{"compound": "Hf2TiSe3Te3", "system": "2D sheet, biaxially strained in plane by +0.5%", "method": "PET-OMAD-S (machine-learned potential)", "energy relative to the unstrained cell [meV/atom]": 0.362, "mean in-plane stress, positive in tension [N/m]": 0.290}